With DFT-r2SCAN, we obtain for 1.56 at.% Zn-substituted Si (Fd-3m, impurity density 7.7×10²⁰ cm⁻³) (neutral dopants in a periodic supercell, undoped r2SCAN lattice parameters, without SOC) (remark: not checked against measurements) a Fermi level penetration into the valence band (rigid bands of the pure host, same hole density) of 0.396 eV and a Fermi-level DOS of the undoped crystal in the rigid-band approximation (RBA) at the same hole density p of 6.3e+21 per eV per cm³.